{"formula": "ordered Hf0.25Zr0.25Ti0.5Si", "sg": "Pm", "case": "biaxial ε∥ = +1.2%, (001) plane", "xc": "DFT (PBEsol)", "density of states within about 0.2 eV of the Fermi level [states/eV per atom]": 0.283, "energy relative to the unstrained cell [meV/atom]": 3.875, "mean in-plane stress, positive in tension [GPa]": 3.334}
{"formula": "rock-salt CNb", "sg": "Fm-3m", "xc": "revPBE", "elastic constant C44 [GPa]": 164.1, "Poisson's ratio (Hill average)": 0.227, "longitudinal speed of sound in a polycrystal [km/s]": 8.589, "transverse speed of sound in a polycrystal [km/s]": 5.104, "elastic Debye temperature [K]": 747.7, "measured": "C44 150 GPa (rock salt, single crystal), Poisson's ratio 0.22 (298 K), Debye temperature 761 K (calorimetric, per gram-atom of alloy, low-temperature heat capacity)"}
{"formula": "face-centered cubic Co", "xc": "DFT (PBE)", "net moment [μB per atom]": 1.6, "measured": "saturation moment per atom 1.7 μB (fcc, bulk phase value)"}
{"formula": "ordered CdS0.75Se0.25", "sg": "P3m1", "xc": "DFT (PBEsol)", "energy of formation [eV per atom]": -0.6}
{"formula": "InNiZnZr2", "sg": "Cmmm", "case": "with the lattice vectors of LiZr2NiIn", "xc": "DFT (PBE)", "density of states within about 0.2 eV of the Fermi level [states/eV per atom]": 0.596}
{"formula": "GeN2Tl", "sg": "P63/mmc", "case": "P = 6 GPa", "xc": "DFT (PBEsol)", "volume [Å³ per atom]": 15}
{"formula": "FeNbSe4", "sg": "Cm", "case": "+1% (100) biaxial strain, out-of-plane dimension fixed", "xc": "PBE+D3(BJ)", "density of states at the Fermi level [states/eV per atom]": 0.313, "energy relative to the unstrained cell [meV/atom]": 2.173, "mean in-plane stress, positive in tension [GPa]": 1.754}
{"formula": "GaH4Th2", "sg": "I4/mcm", "xc": "r2SCAN+SOC", "energy of formation [eV per atom]": -0.6}
{"formula": "ordered NiIn0.25Ga0.25Al0.5", "sg": "Pmmm", "xc": "DFT (r2SCAN)", "remark": "doubtful: it includes the strain energy of another functional's geometry", "energy of formation [eV per atom]": -0.4}
{"formula": "BC8 C", "xc": "non-SCC DFTB (tight binding)", "bulk modulus [GPa]": 355, "measured": "C (diamond): bulk modulus 443 GPa (isothermal)"}
{"formula": "CrInNa2O4", "sg": "C2/m", "xc": "DFT (PBE)", "lowest optical phonon at the zone centre (negative if imaginary) [cm⁻¹]": 152.6}
{"formula": "gamma′-CFe4", "sg": "Pm-3m", "case": "+1.6% [110] uniaxial strain", "xc": "DFT (PBE)", "volume [Å³ per atom]": 11}
{"formula": "As3CuHfTi", "sg": "Pmm2", "xc": "DFT (LDA)", "energy of formation [eV per atom]": -0.6}
{"formula": "Al8CaY", "sg": "Cmmm", "xc": "DFT (r2SCAN)", "density of states within about 0.2 eV of the Fermi level [states/eV per atom]": 0.532}
{"formula": "CdCrSTe", "sg": "P3m1", "xc": "DFT (PBE)", "density of states within about 0.2 eV of the Fermi level [states/eV per atom]": 0.554, "mean Fermi velocity [10⁵ m/s]": 3.461, "spin polarisation near the Fermi level [%]": 0.66, "largest spin moment on one atom [μB]": 2.989}
{"formula": "ordered Ge0.25Si0.75O2", "sg": "Pmmm", "case": "-0.5% [001] uniaxial strain", "xc": "PBE0@PBE", "theoretical band gap [eV]": 6.8}
{"formula": "TaMoS3Se", "sg": "P3m1", "case": "+2% biaxial strain in the (0001) plane", "xc": "PBE+D3(BJ)", "lattice constant a [Å]": 3.322, "lattice constant c [Å]": 12.12, "density [g/cm³]": 6.479, "mean distance to the nearest neighbour [Å]": 2.471, "shortest distance from Mo to its first shell of neighbours [Å]": 2.441, "longest distance from Mo to its first shell of neighbours [Å]": 2.441}
{"formula": "Ba2O6TaY", "sg": "P4/mmm", "case": "-1% [110] uniaxial strain", "xc": "DFT (PBEsol)", "volume [Å³ per atom]": 15}
{"formula": "CdI2-type HfSe2", "case": "-1% [11-20] uniaxial strain", "xc": "PET-OMat-S+D3(BJ) (machine-learned potential)", "energy relative to the unstrained cell [meV/atom]": 0.826, "uniaxial stress, positive in tension [GPa]": -1.111}
{"formula": "1T-HfS2", "sg": "P-3m1", "case": "-1% biaxial strain in the (0001) plane", "xc": "PBE+D3(BJ)", "energy relative to the unstrained cell [meV/atom]": 2.511, "mean in-plane stress, positive in tension [GPa]": -1.777}
{"formula": "O6PbSrZr2", "sg": "Cmmm", "xc": "DFT (LDA)", "remark": "doubtful: it includes the strain energy of another functional's geometry", "energy of formation [eV per atom]": -3.2}
{"formula": "ordered Ta0.5Nb0.5As0.5P0.5", "sg": "Imm2", "case": "biaxial ε∥ = +2.4%, (001) plane", "xc": "DFT (PBEsol)", "density of states within about 0.2 eV of the Fermi level [states/eV per atom]": 0.186}
{"formula": "InBNAs", "sg": "R3m", "case": "on the lattice of InBNP", "xc": "DFT (PBEsol)", "mean distance to the nearest neighbour [Å]": 1.801, "mean distance from the As site to its 3 nearest neighbours [Å]": 2.076}
{"formula": "CoFe2O4", "sg": "Fd-3m", "case": "+1% biaxial strain in the (001) plane", "xc": "DFT (PBEsol)", "net moment [μB per atom]": 0.7, "measured": "unstrained CoFe2O4 (spinel, Fd-3m): saturation moment per atom 0.529 μB (0 K)"}